O-site-doped In2O3 (Ia-3) with [S]/([S] + [O]) = 1.04% (4.8×10²⁰ cm⁻³), without spin-orbit coupling, periodic arrangement of neutral dopant atoms, undoped bulk r2SCAN cell dimensions by LAK on r²SCAN geometries (remark: the same calculation in HSE06 missed its lab check; other states lie between the host-like edges) → calculated dopant-induced band-gap change ΔEg between host-derived band edges 0.053 eV
a-SiO2 carrying 2.1 trimethylsilyloxy groups and 2.1 OH per square nanometre, surface C atom (bonded to 3 H, and to O of the adsorbate; level with the adsorbate-free surface's top heavy atom) beside reacted O3 (turned into CH3O3 (with CH3 from the slab, on Si)), surface concentration Γ = 0.69 nm⁻² by r²SCAN on r²SCAN+rVV10 geometries (remark: one small patch, and a learned potential made the glass; the surface is metastable, as it has a lower form; other products may be lower) → C Bader charge (ground state) 0.52 e, atoms-in-molecules (AIM) charge on C with the core vacancy present and its charge counted -0.61 e
ZrCl4 adsorbed on GaAs(100)-(2×2), ending in As-S pairs, coverage 0.78 per nm², intact by rev-vdW-DF2//r²SCAN+rVV10 (remark: not checked against measurements) → adsorption energy E_ads (negative = exothermic) -0.82 eV
Be substituting for W in amorphous Ni55W45, mean of the per-site values by RPBE on r²SCAN geometries (remark: not checked against measurements; a learned potential made the glass; only 1 site gave a value) → E_sub (vs. bulk Be and bulk W) 0.15 eV
*CH3CH(CH3)NCH2 → *CH3CH(CH3)NCH + *H on NiAl(100) (Al-terminated) by RPBE//rev-vdW-DF2 (remark: not checked against measurements) → ΔE of reaction with adsorbates at infinite separation -0.26 eV
gaseous Nb(NtBu), name: (tert-butylimido)niobium by binary-encounter-Bethe (BEB) theory on G0W0 levels//ωB97X-D3(BJ) (remark: not checked against measurements) → peak total electron-impact ionisation cross-section 22.1 Å², energy of the electron-impact ionisation cross-section maximum 66 eV
wurtzite ZnO in P63mc, interstitial Ni, charge +2, 2 unpaired electrons, no free-carrier scattering, 1e20 defects/cm³, averaged over directions by r²SCAN + T-matrix and Boltzmann transport (remark: this method missed its lab check on dopants that give free carriers; the defect's scattering is probably a little low; leaves out scattering by the defect's spin or reorientation) → lattice thermal conductivity at 300 K with a boundary scattering length of 20 nm 8.13 W/(m K), lattice thermal conductivity at 300 K with a boundary scattering length of 100 nm 13.6 W/(m K), lattice thermal conductivity at 300 K with a boundary scattering length of 1000 nm 20.7 W/(m K)
InAl3As4 in P-43m, Nb_In, ordered phase of the alloy by HSE06 → d_min(Nb–As), q = +2 2.48 Å, displacement of Nb from the lattice site in charge state +2 0.03 Å, d_min(Nb–As), q = +1 2.52 Å, displacement of Nb from the lattice site in charge state +1 0.02 Å, d_min(Nb–As), q = 0 2.55 Å, displacement of Nb from the lattice site in charge state 0 0.01 Å
H-saturated 3C-SiC(001) (2×1) surface, reaction SiH2(g) + H* → SiH3* (insertion in a surface bond) at a surface Si atom, 1.52 nm² simulation cell by r²SCAN+rVV10 (remark: not checked against measurements; a structure isn't fully relaxed) → adsorption energy before reaction, E(adsorbed) − E(separated) -1.09 eV, reaction energy relative to the separated reactants -2.71 eV
a-HfO2 (6.7 OH/nm²), band of the antisymmetric Hf-O stretch of OH bonded to two Hf (mixed with the Hf-O stretch of O bonded to two Hf; the lower in wavenumber of 2 such; 2 modes per cell) at the reacting site after the step O-HfCl3* + H2O → O-HfCl2(OH)* + HCl (earlier: HfCl4 binds at O-H and loses Cl as HCl), slab model with a cell area of 1.2 nm² by r²SCAN+rVV10 (remark: such values missed their lab check in r2SCAN+rVV10; one small patch, and a learned potential made the glass; the product may have lower forms; less sure, as it couples to atoms that were held) → intensity-weighted harmonic frequency ΣI_iω_i/ΣI_i 434 cm⁻¹, harmonic wavenumber ν̃ of the deuterated analogue (D instead of H) 397 cm⁻¹
β-Si3N4 in P63/m, C on Si's site next to Ti on Si's site, net spin 1 μB at charge -1 and 0 μB at charge -2, in a metastable form at charge -1 by DD-r²SCAN (remark: the spin is unsure; a lower electronic state was found; such barriers missed their lab check, and real ones can be far lower) → classical electron capture barrier at charge -1 from the configuration coordinate diagram 1.00 eV, Marcus barrier for electron capture in charge state -1 0.45 eV, Marcus hole-capture barrier, q = -2 1.13 eV
oxygen interstitial in low-density a-InGaZnO4 with a density of 5.24 g cm⁻³, at a site where it rests at charge 0 as a peroxide ion, with O bonded to Ga at 1.99 Å, In at 2.21 Å, and O bonded to Zn at 2.07 Å, In at 2.25 Å, Zn at 2.29 Å by r2SCAN (remark: a learned potential made the glass; not checked against measurements, and a related check on crystals missed; a single hole may be bound too weakly; one site in one model; includes a lasting rearrangement of the glass; a lower form of another sort isn't counted; the holes would rather be in the valence band) → effective Hubbard correlation energy U of the defect -1.17 eV